Ga substituting for Ge (site 2 of 2) in 4H-Ge (space group P63/mmc) (12.5% Ga) was studied in r2SCAN, where its unit-cell edge length a equals 3.990 Å, its c equals 13.29 Å, its average bond length at the dopant site (4 nearest neighbors) equals 2.472 Å and its ΔV_atom/V_atom equals 0.454 %.
A gallium-for-tin substitution (GaSn) (site 5 of 7) in Ge3Si2Sn7 (space group P3m1) (4.76% Ga substitution) was studied in PBE, where its unit-cell edge length a equals 4.383 Å, its c equals 21.64 Å, its average bond length at the dopant site (4 nearest neighbors) equals 2.633 Å and its ΔV_atom/V_atom equals -1.460 %.
Within PBEsol, a germanium-for-indium substitution (GeIn) in AlInN2 (space group I-42d) (at a (001) biaxial strain of +1.2% (ordered structure's axes), site fraction 1/8) is found to have a unit-cell edge length a of 4.756 Å, a c of 9.001 Å, an average bond length at the dopant site (4 nearest neighbors) of 1.963 Å and a ΔV_atom/V_atom of -0.698 %.
A vanadium-for-tungsten substitution (site 2 of 3) in MoN2W (space group P3m1) (11.1% V substitution) was studied in PBE, where its unit-cell edge length a equals 2.947 Å, its c equals 18.88 Å, its average bond length at the dopant site (4 nearest neighbors) equals 1.965 Å and its ΔV_atom/V_atom equals -0.389 %.
Within PBEsol, O9Pb3Ti2Zr (space group Cm) is found to have a unit-cell edge length a of 10.10 Å, a b of 5.605 Å and a c of 6.971 Å.
wurtzite indium arsenide (space group P6_3mc) was studied in PBEsol, where its unit-cell edge length a equals 4.298 Å, its c equals 7.064 Å, its ρ equals 5.577 g cm⁻³, its mean nearest-neighbour (NN) spacing equals 2.636 Å and its mean bond length at the In site for 4-fold coordination equals 2.637 Å. Experimentally, InAs (P63mc) has a = 4.274 Å (wurtzite). Experimentally, InAs (zincblende, F-43m) has a density of 5.7 g/cm³ (298 K).
Within r2SCAN, Te substituting for P (site 1 of 2) in In4P3As (space group I-42m) (1 in 12) is found to have a unit-cell edge length a of 6.015 Å, a c of 12.03 Å, an average bond length at the dopant site (4 nearest neighbors) of 2.871 Å and a ΔV_atom/V_atom of 3.109 %.
Pd3Bi2S2 (space group R-3m) was studied in PBEsol, where its unit-cell edge length a equals 6.051 Å and its c equals 13.39 Å.
Mn2Ru3 (space group Immm) was studied in PBE (remark: not the ground state), where its unit-cell edge length a equals 2.658 Å, its b equals 3.694 Å, its c equals 13.26 Å, its ρ equals 10.54 g cm⁻³, its mean nearest-neighbour (NN) spacing equals 2.614 Å and its minimum distance between any two atoms equals 2.602 Å.
Within PBE, a boron-for-silicon substitution (BSi) (site 4 of 6) in GeSi11 (space group P1) (1 out of 33) is found to have a unit-cell edge length a of 5.434 Å, a b of 6.671 Å, a c of 7.715 Å, an average bond length at the dopant site (4 nearest neighbors) of 2.077 Å and a ΔV_atom/V_atom of -2.616 %.
Within PBE, CGeSiSn (space group R3m) is found to have a unit-cell edge length a of 3.769 Å and a c of 18.56 Å.
A gallium-for-manganese substitution (GaMn) in wolframite-type manganese molybdate (1 out of 4) was studied in PBEsol (remark: not the ground state), where its unit-cell edge length a equals 4.622 Å, its b equals 5.615 Å, its c equals 4.941 Å, its average bond length at the dopant site (6 nearest neighbors) equals 2.009 Å and its ΔV_atom/V_atom equals -1.711 %.
Within PBEsol, a gallium-for-antimony substitution (GaSb) in rock-salt tin antimonide (1 out of 16) is found to have a unit-cell edge length a of 6.070 Å, an average bond length at the dopant site (6 nearest neighbors) of 2.965 Å and a ΔV_atom/V_atom of -1.023 %.
A nitrogen-for-carbon substitution (NC) (next to 6 Zr) in C5Hf3Zr2 (space group R-3m) (6.67% N substitution) was studied in PBEsol, where its unit-cell edge length a equals 3.271 Å, its c equals 40.04 Å, its average bond length at the dopant site (6 nearest neighbors) equals 2.322 Å and its ΔV_atom/V_atom equals -0.448 %.
GaIn2P3 (space group I-4m2) (biaxially strained by -1% in the ordered crystal's own (001) plane) was studied in PBEsol, where its unit-cell edge length a equals 4.005 Å and its c equals 17.44 Å.
CdMgTe3Zn (space group P3m1) was studied in PBE, where its unit-cell edge length a equals 4.551 Å, its c equals 11.18 Å, its ρ equals 4.843 g cm⁻³, its mean nearest-neighbour (NN) spacing equals 2.755 Å and its minimum distance between any two atoms equals 2.677 Å.
Within PBEsol, an oxygen-for-nitrogen substitution (ON) (site 1 of 2) in InN3Sc2 (space group Immm) (1 out of 15) is found to have a unit-cell edge length a of 3.213 Å, a b of 4.530 Å, a c of 9.614 Å, an average bond length at the dopant site (6 nearest neighbors) of 2.322 Å and a ΔV_atom/V_atom of -0.034 %.
Al (aluminum) (space group Fm-3m) was studied in PBEsol, where its unit-cell edge length a equals 4.015 Å. Measurements on it find a = 4.05 Å (pure aluminum).
An aluminum-for-germanium substitution (AlGe) (site 1 of 2) in Ge3N8Sn3 (space group C2) (1 out of 6) was studied in r2SCAN, where its unit-cell edge length a equals 10.03 Å, its b equals 7.167 Å, its c equals 7.034 Å, its average bond length at the dopant site (4 nearest neighbors) equals 1.869 Å and its ΔV_atom/V_atom equals 0.324 %.
An aluminum-for-zinc substitution (AlZn) in GaO4YZn (space group R3m) (1 out of 4) was studied in PBEsol, where its unit-cell edge length a equals 3.454 Å, its c equals 24.89 Å, its average bond length at the dopant site (4 nearest neighbors) equals 1.848 Å and its ΔV_atom/V_atom equals -0.101 %.
Al2InN3 (space group P3m1) was studied in PBE, where its unit-cell edge length a equals 3.254 Å and its c equals 8.083 Å.
Within PBEsol, a nitrogen-for-carbon substitution (NC) (site 2 of 8) in C2SiTi (space group P3m1) (1 out of 24) is found to have a unit-cell edge length a of 3.184 Å, a c of 21.10 Å, an average bond length at the dopant site (4 nearest neighbors) of 1.953 Å and a ΔV_atom/V_atom of -0.388 %.
Within PBEsol, CoCu2 (space group I4/mmm) is found to have a unit-cell edge length a of 2.452 Å, a c of 11.02 Å, a ρ of 9.329 g cm⁻³, a mean nearest-neighbour (NN) spacing of 2.452 Å and a minimum distance between any two atoms of 2.452 Å.
AlAsGa2Sb2 (space group Imm2) was studied in PBEsol, where its unit-cell edge length a equals 4.234 Å, its b equals 4.239 Å and its c equals 17.85 Å.